First-principles data

ScBAl₂N₄ (Pm) by DFT (PBE) => theoretical density 3.303 g/cc, mean nearest-neighbour distance 1.763 angstrom, unit-cell edge length a 4.909 angstrom, length of lattice vector b 3.140 angstrom, unit-cell parameter c 5.407 angstrom, conventional unit cell angle β 90.19 deg